At the PBEsol on r²SCAN+rVV10 geometries level, anatase TiO2 with 1 Be for Ti and 1 W for Ti in 16 formula units (lowest arrangement found, stress-free, space group P1, the ideal anatase cell's axes a ≤ b) (remark: not checked against measurements) shows a mean Born effective charge of Be along a of 2.59 e, a mean Born effective charge of Be along b of 2.11 e, a mean Born effective charge of Be along c of 2.15 e, a mean Born effective charge of O along a of -3.13 e, a mean Born effective charge of O along b of -3.07 e and a mean Born effective charge of O along c of -2.72 e.